Computed values

Within harmonic transition-state theory on r²SCAN+rVV10//rev-vdW-DF2, the reaction Rh(cod)(Cp)* + O* → Rh(cyclo[CCHCHCHCH])(cod)* + OH* on Rh(111) precovered with 7.6 O per nm² (1.57 nm² cell, cod: 1,5-cyclooctadiene) (remark: the same calculation in rev-vdW-DF2 missed its lab check on clean surfaces' barriers; the layer rearranges into a higher form than its reference, and a lower one may exist; the layer has a lower arrangement that the search missed; the search may have missed a lower arrangement of the layer; the slab's lower magnetic state isn't used; may be too fast, as any rise to the separated fragments isn't counted) is found to have a log10 of the site-normalized forward rate constant in s⁻¹ at unit coverages, 200 °C of 6.5, a log10 of the site-normalized forward rate constant in s⁻¹ at unit coverages, 300 °C of 7.7 and a log10 of the site-normalized forward rate constant in s⁻¹ at unit coverages, 400 °C of 8.5.

the reaction MoO2Cl2* → MoO2Cl* + Cl* on Mo(321) precovered with 5.4 Si per nm² (1.11 nm² cell) was studied in harmonic transition-state theory on r²SCAN+rVV10//rev-vdW-DF2 (remark: the same calculation in rev-vdW-DF2 missed its lab check on clean surfaces' barriers; it may split as it lands; the barrier may be too high, as the path starts above the reactants' lowest state; may be too fast, as any rise to the separated fragments isn't counted), where its base-10 logarithm of the forward reaction rate constant in s⁻¹ at 200 °C equals 6.0, its base-10 logarithm of the forward reaction rate constant in s⁻¹ at 300 °C equals 7.3 and its base-10 logarithm of the forward reaction rate constant in s⁻¹ at 400 °C equals 8.2.